Calculated properties

With r²SCAN, we obtain for BaCa2Zn (P4mm) a magnetic moment per atom of 0.00 Bohr magnetons per atom.